HfZrN2 (space group P63/mmc); optPBE-vdW (remark: without LO-TO splitting); highest zone-center phonon frequency 570 cm-1
InGaNAs (space group #31); MS1; volume 18.9 Å³/atom
Sr<sub>2</sub>CdAu (space group #38), on the lattice of Sr2MgAu; GGA-PBEsol; electron-phonon coupling constant λ 0.302; electrons' mean free path at 300 K 8.612 nm
MnAlGe (space group #62), on the lattice of MnAlSi; GGA-PBEsol; lowest optical phonon at the zone centre (negative if imaginary) 138.8 cm⁻¹